* hydroxylated (-111) facet of m-HfO2 bearing 2.3 terminal and 2.3 bridging OH groups plus 2.3 adsorbed H2O per nm², Cl atom (bonded to Hf of the surface; accepting 3 H bonds from O) of reacted HCl (split into Cl (on Hf) and H (on O)), surface coverage 0.76 nm⁻²: PBEsol ΔSCF on r²SCAN+rVV10 geometries (remark: not checked against measurements; other products may be lower) ΔBE(Cl 2p3/2) vs. Cl bonded to H in HCl(g) -3.96 eV
* TiN(100) (clean surface), Cl atom (bonded to Ti of the surface) of reacted PCl3 (split into Cl2P (on Ti) and Cl (on Ti)), surface coverage 0.86 nm⁻²: RPBE ΔSCF on r²SCAN+rVV10 geometries (remark: not checked against measurements; other products may be lower) BE(Cl 2p3/2) + Φ(adsorbate-free surface) − BE(Cl 2p3/2, Cl bonded to P in PCl3 gas) -5.67 eV
* bare CoSi2(111), ending in a Si-Co-Si trilayer, Cl atom (bonded to Si of the surface) of reacted WOCl4 (split into Cl2OW (on Co and Si), Cl (on Si) and Cl (on Co and Si)), coverage 0.91 per nm²: RPBE ΔSCF on r²SCAN+rVV10 geometries (remark: not checked against measurements; other products may be lower) BE(Cl 2p3/2) + Φ(adsorbate-free surface) − BE(Cl 2p3/2, Cl bonded to W in WOCl4 gas) -1.77 eV
* non-crystalline SiO2 carrying 4.1 OH per nm² of surface, Cl atom (in a molecule with no bond to the surface; bonded to W; one of 6 alike) of intact adsorbed WCl6, surface coverage 0.69 nm⁻²: r²SCAN ΔSCF on r²SCAN+rVV10 geometries (remark: not checked against measurements; one small patch, and a learned potential made the glass; the surface is metastable, as it has a lower form; less sure, as electrons probably drifted into a level that the hole pulls down) ΔBE(Cl 2p3/2) vs. Cl bonded to W in WCl6(g) -0.41 eV, electronic relaxation part of the chlorine 2p3/2 XPS shift, referenced to Cl attached to W in WCl6 vapour -0.70 eV
* AlN(0001) with three OH and one H2O per four outermost Al atoms, one on each, Cl atom (bonded to Zr; accepting an H bond from O; one of 4 alike) of intact adsorbed ZrCl4, surface coverage 1.00 nm⁻²: HSE06 ΔSCF on r²SCAN+rVV10 geometries (remark: not checked against measurements; the slab has an unscreened polarization field; the surface is metastable, as it has a lower form; partly dissociated, with a bond stretched by over 18%; a bond of the surface opens) ΔBE(Cl 2p3/2) vs. Cl bonded to Zr in ZrCl4(g) -3.30 eV
* Ir(111)-(2×2)-O (θ = 1/4, fcc sites), Cl atom (bonded to Ta, and to Ir of the surface; one of 2 alike) of intact adsorbed TaCl5, surface coverage 0.98 nm⁻²: RPBE ΔSCF on r²SCAN+rVV10 geometries (remark: not checked against measurements; at best metastable, as a reacted form is lower; a bond of the surface opens) ΔEB(Cl 2p3/2) + Φ(adsorbate-free surface), relative to the average over 5 Cl bonded to Ta in gaseous TaCl5 -2.43 eV